Calculated properties

With r²SCAN, we obtain for monoclinic Mn1 Zn4 in No. 12 an electron occupation of the 3d subshell per manganese atom of 5.8, an occupied Mn 3d band center relative to the Fermi level of -3.02 eV, an electron occupation of the 3d subshell per zinc atom of 10 and an occupied Zn 3d band center relative to the Fermi level of -7.75 eV.
With r²SCAN+U, we obtain for triclinic Fe3 Mn1 Nb8 O24 in No. 1 an electron band mass of 6.50 m₀.